Calculated properties

heavily Ge-doped 4H-SiC (P6_3mc) with 2.78% substitution on the Si sublattice (1.3×10²¹ cm⁻³), dopants: neutral and periodic, site: hexagonal, neighbors: 4 C, lattice: undoped r2SCAN, site symmetry: 3m, SOC: off; TASK on r2SCAN geometries (remark: not checked against measurements; another form is close in energy, and other methods may prefer it); change in VBM energy due to doping, with the host atom cores as reference 0.012 eV; spectral weight PKm(k) of the valence band edge state 99 %; Ge share of the VB edge 1.2 %; change in CBM energy due to doping, with the host atom cores as reference 0.025 eV; unfolded spectral weight of the conduction band minimum 99 %; Ge character of the CBM 1.7 %
In-doped W(100) (one substitutional dopant, site 1.5 Å below the surface); rev-vdW-DF2; z(In) − z(top atoms of clean surface) -0.96 Å; shift of In from its lattice site 0.52 Å; distance between In and the closest W atom 2.95 Å; net Bader charge of In 0.00 e; maximum displacement of the host atoms 0.77 Å
hafnon (hafnium silicate), vacancy on the O sublattice adjacent to H at an interstitial site, charge 0, spin 1/2, about Cs symmetry, nucleus: Si with 4 O at 1.62 Å, 7.27 Å from the atom with the most spin; r2SCAN on HSE06 geometries (remark: this charge is never the stable one); spin density integrated over the atom's Voronoi cell 0.004 electrons
gas-phase dissociation Si(NEt2)2 → Si(NEt2) + NEt2; B2GP-PLYP-D3(BJ)//ωB97X-D3(BJ) (remark: not checked against measurements); dissociation energy at 0 K 3.47 eV
gaseous W(CO)2⁻, anion of: dicarbonyltungsten; ωB97M-V//ωB97X-D3(BJ) (remark: spin-contaminated); spin multiplicity of the ground state 2
Mo(110)-(2×1)-O (0.5 ML, threefold hollow sites), reaction BuSH → SBu* + H* (by S-H scission, with the H going to the surface's O; BuSH = butanethiol), cell footprint 1.12 nm², gas pressure set to 10 Pa; transition-state theory on rev-vdW-DF2//r2SCAN+rVV10 (remark: this method missed its lab check on sticking probabilities; the product can fall back, so it assumes a further step that takes 1 s); log₁₀ of the net reaction rate per surface site (s⁻¹) at 150 °C, side reactions ignored 2.9; log₁₀ of the net reaction rate per surface site (s⁻¹) at 250 °C, side reactions ignored 0.5; log₁₀ of the net reaction rate per surface site (s⁻¹) at 350 °C, side reactions ignored -1.8; log₁₀ of the net reaction rate per surface site (s⁻¹) at 450 °C, side reactions ignored -3.4
CaAuBi (F-43m), r2SCAN structure; LAK + Boltzmann transport with a constant mean free path (remark: the same calculation in r2SCAN missed its lab check; without dispersion, so weakly bound layers or chains may lie too far apart); ordinary Hall coefficient for ωcτ ≪ 1 at 295 K (RH < 0 for electrons) -126 ×10⁻¹⁰ m³/C
nitrogen-on-oxygen substitutional defect in amorphous indium-gallium-zinc oxide (In:Ga:Zn molar ratio of 2:1:1), site: O, original neighbors: Ga 1.86 Å, Ga 1.88 Å, Zn 2.10 Å, In 2.14 Å; DFT-HSE06 (remark: a learned potential made the glass; not checked against measurements, and a related check on crystals missed; the RPA puts such levels lower in energy; one site in one model); (1+/1-) thermodynamic transition level below the conduction band edge 0.95 eV
amorphous 4:1:1 indium-gallium-zinc oxide, O atom (bonded to 2 In and 2 Zn at 1.93 to 2.20 Å), quenched structure 4, no defects; DFT-r2SCAN (remark: such values missed their lab check; a learned potential made the glass); ¹⁷O QCC (C_Q) 2.17 MHz; EFG asymmetry parameter η 0.86
non-crystalline HfO2 with 6.7 surface OH groups per square nanometer, inhibitor layer of (diethylamino)trimethylsilane (bound by SiMe3(NEt2) + H* → SiC3H9* + C4H11N), 1.19 nm² surface unit cell; ωB97M-V//r2SCAN+rVV10 (remark: r2SCAN+rVV10 missed its lab check on layers' densities and losses; one patch of a glass that a learned potential made); reaction energy per added molecule from 0 to 0.8 per nm² -1.05 eV; reaction energy per added molecule from 0.8 to 1.7 per nm² -1.14 eV; reaction energy per added molecule from 1.7 to 2.5 per nm² -0.80 eV; reaction energy per added molecule from 2.5 to 3.3 per nm² -0.60 eV
non-crystalline SiO2 with 4.1 surface OH groups per square nanometer, H2O adsorbed on a full inhibitor layer of 2,2,6,6-tetramethyl-3,5-heptanedione (enol) (bound by Hthd + OH* → C11H19O2* + H2O; 1.4 per nm²), 1.45 nm² surface unit cell; optB88-vdW//r2SCAN+rVV10 (remark: r2SCAN+rVV10 missed its lab check on layers' densities and losses; one patch of a glass that a learned potential made; the reference surface relaxed to a lower form; the slab has a lower form); molecular adsorption energy, E(surface + molecule) − E(surface) − E(molecule) -0.47 eV
rutile TiO2, (101) film at 0% biaxial strain, space group P42/mnm, the ideal rutile cell's axes, single domain at 0 K and fixed strain; r2SCAN+rVV10 with PBEsol's Born charges and ε∞ (remark: this method missed its lab check; functionals disagree over twofold along one direction; undoped rutile TiO2 comes out much too soft); Tr(ε_static)/3 325; static dielectric constant εs normal to the film plane 389; a-axis static dielectric constant 267; static dielectric tensor component εbb 269; static permittivity parallel to the c axis 439
free-standing (01-11) film of 4 cation layers cut from hexagonal (P-3m1) La2O3, indexed with a = 3.9 Å, b = 3.9 Å, c = 6.1 Å, no adsorbates; one-shot HSE06 on r2SCAN+rVV10 orbitals and geometries (remark: not checked against measurements; the k-mesh can miss a band edge); ionisation potential averaged over the two faces 5.76 eV; electron affinity E_vac − EC (avg. of both sides) 1.03 eV; calculated band gap Eg (counting any surface states) 4.72 eV
wurtzite gallium nitride (P63mc), substitutional C on the N site; DFT-r2SCAN; unpaired electron number in the q = 0 state 1; unpaired electron number in the q = -1 state 0.0; local magnetic moment on the C atom in charge state 0, within its PAW sphere 0.25 μB
the gas-phase dissociative ionization e⁻ + MoH4 → MoH3 + H⁺ + 2 e⁻; ωB97M-V//ωB97X-D3(BJ) (remark: not checked against measurements); reaction threshold energy from thermochemistry at 0 K 15.90 eV
the Σ43 (761)[-111] symmetric tilt grain boundary in bcc Nb; LAK + Landauer transport (remark: the same calculation in r2SCAN missed its lab check); areal resistance 0.485 fΩ m²; R̄ 47.2 %; Landauer–Büttiker conductance per unit area 0.9741 ×10¹⁵ S/m²
amorphous 1:2:1 indium-gallium-zinc oxide, O atom (bonded to 3 In and 1 Ga at 1.95 to 2.22 Å), quenched structure 3, no defects; DFT-r2SCAN (remark: such values missed their lab check; a learned potential made the glass); ¹⁷O QCC (C_Q) 1.58 MHz; EFG asymmetry parameter η 0.34
cubic Sc2O3 (Ia-3), interstitial Cr; DFT-r2SCAN (remark: a lower state may be missing); unpaired electron number in the q = +5 state 1; unpaired electron number in the q = +4 state 2; unpaired electron number in the q = +3 state 3; unpaired electron number in the q = +2 state 2; unpaired electron number in the q = +1 state 1; unpaired electron number in the q = 0 state 0.0
gaseous [MgBr2]2, name: magnesium dibromide dimer; r2SCAN-D4//ωB97X-D3(BJ) (remark: this method's mean absolute error is over its lab check's limit); first vertical ionization energy 9.38 eV
gas-phase dissociative ionization e⁻ + MeCH=NH → HCNH + CH3⁺ + 2 e⁻, parent molecule: ethanimine; B2GP-PLYP-D3(BJ)//ωB97X-D3(BJ) (remark: this method's mean absolute error is over its lab check's limit); reaction threshold energy from thermochemistry at 0 K 13.49 eV
P solute at the (10-13)[1-210] STGB in hcp Ru, 1.5 solutes per nm² of boundary; DFT-r2SCAN (remark: this method missed its lab check); min. E_seg, E(most stable segregation site) − E(most stable site in bulk Ru) -1.11 eV
cubic Al (aluminum) (Fm-3m), under negative hydrostatic pressure; DFT-PBEsol; hydrostatic tensile stress at a mean linear strain of 12% 12.4 GPa; hydrostatic tensile stress at a mean linear strain of 14% 12.6 GPa; hydrostatic tensile stress at a mean linear strain of 16% 12.5 GPa; hydrostatic tensile stress at a mean linear strain of 18% 12.4 GPa; hydrostatic tensile stress at a mean linear strain of 20% 12.1 GPa
gas-phase ion-pair formation e⁻ + FeCp(SiH3)(CO) → FeCp(CO)⁺ + SiH3⁻ + e⁻; r2SCAN-D4//ωB97X-D3(BJ) (remark: not checked against measurements; a ground state's spin is unsure); reaction threshold energy from thermochemistry at 0 K 8.25 eV
COH(ads) → OH(ads) + C(ads) on Ir(211); rev-vdW-DF2; r(C···O) of the scissile bond in the transition structure 2.06 Å; absolute value of the transition-state imaginary frequency, frozen slab 260 cm⁻¹; net Bader charge of the adsorbate at the transition state -0.72 e; ΔZPE‡ (forward) -0.08 eV